## antiperovskite Sr<sub>3</sub>BiN (110)/SiC (110) (F-43m) junction
r²SCAN+rVV10 with HSE06 band edges results
valence band offset of the film with respect to the substrate: 1.06 eV
conduction band offset of the film with respect to the substrate: -0.437 eV

## Mg dissolved in Cu at 800 K
r²SCAN results
free energy change per solute atom on segregation from the bulk to grain boundaries: -0.442 eV
segregation energy at the most favorable site: -0.618 eV
solute misfit volume: 5.38 Å³

## fluorite-type RaF<sub>2</sub> (111)/cubic Si (110) junction, coincidence cell 3
r²SCAN+rVV10 with HSE06 band edges results
valence band offset of the film with respect to the substrate: -3.78 eV
conduction band offset of the film with respect to the substrate: 2.90 eV

## rock-salt LiF (100)/rock-salt LiH (100) interface
r²SCAN+rVV10 results
interfacial work of separation: 0.898 J/m^2
minimum distance across the interface d<sub>min</sub>: 2.00 angstrom
interfacial dipole: -0.846 eV

## trigonal NiTe<sub>2</sub> (0001)/orthorhombic BaZnOS (001) interface
r²SCAN+rVV10 results
remark: this method failed a lab check: work of separation
interfacial work of separation: 0.352 J/m^2

## trigonal BaSb<sub>2</sub>O<sub>6</sub> (10-12)/cubic NaCl (100) junction
r²SCAN+rVV10 with HSE06 band edges results
valence band offset of the film with respect to the substrate: -0.423 eV
conduction band offset of the film with respect to the substrate: -2.24 eV

## matlockite-type LaOCl (001)–Sr (001) interface
r²SCAN+rVV10 results
interlayer distance at the interface: 2.80 angstrom

## P21 Te2O5(10-1) on P42/mnm SnO2(101), fit 3
r²SCAN+rVV10 results
interfacial work of separation: 2.01 J/m^2
minimum distance across the interface d<sub>min</sub>: 2.01 angstrom
interfacial dipole: 0.170 eV

## tetragonal TiAl<sub>3</sub> (001)/rhombohedral CaCN<sub>2</sub> (01-12) interface
r²SCAN+rVV10 results
remark: this method failed a lab check: work of separation
interfacial work of separation: 0.957 J/m^2

## cubic NaCl (110)/tetragonal CuGaS<sub>2</sub> (101) junction
r²SCAN+rVV10 with HSE06 band edges results
valence band offset of the film with respect to the substrate: -3.87 eV
conduction band offset of the film with respect to the substrate: 0.631 eV

## Nb/Si (001) interface
r²SCAN with HSE06 band edges results
remark: this method failed a lab check: a barrier's change between two contacts on one III–V crystal; this method failed a lab check: a barrier's change between two nitrides or other such compounds on Si or Ge
Schottky barrier to the conduction band: 0.300 eV
Schottky barrier to the valence band: 0.819 eV
expt.: Nb on Si: Schottky barrier for electrons 0.58 eV (1e+16 carriers per cm³, n-type, no sputter cleaning before Nb deposition), Schottky barrier for holes 0.41 eV (p-type Si)

## 2D heterostructure WTeSe/SnS
r²SCAN+rVV10 with HSE06 band edges results
remark: this method failed a lab check: barrier for holes
valence band offset of the bottom layer with respect to the top layer: 0.257 eV